| formula | symmetry | system | theory | remark | isotropic ²⁹Si hyperfine coupling a [MHz] | axial ²⁹Si hyperfine coupling b (A∥ = a + 2b) [MHz] |
|---|---|---|---|---|---|---|
| diamond cubic Si | Fd3̄m, #227 | nearest-neighbor B_Si–Al_Si pair, charge -1, spin 1/2, about C3v symmetry, nucleus: Si with 4 Si at 2.36 to 2.40 Å, 3.61 Å from the atom with the most spin, mean of 3 alike | HSE06 | probably depends on the cell's size; the isotropic part lacks core polarization | -21.7 | -6.86 |